Computed values

Task: estimate the GGA-PBE result for Fe3CoPd2 (space group P3m1) (on the lattice of Fe3CoMn2).
Answer: computed band-gap energy 0.00 eV

Q: What does GGA-PBEsol give for BAlP2 (space group P3m1)?
A: The volumetric mass density is 2.625 g/cm³, the mean NN distance is 2.080 Å, the a is 3.488 Å, the lattice constant c is 5.989 Å and the mean B-site bond distance (CN = 4) is 2.072 Å.